SevenNet-l3i5 (machine-learned potential) predicts that Al₂CaTe₄ (space group P4/nbm) has a formation energy of -0.80 eV/atom.
SevenNet-0 (machine-learned potential) predicts that InNiPdSn₂ (space group P3m1) has a formation energy of -0.28 eV/atom.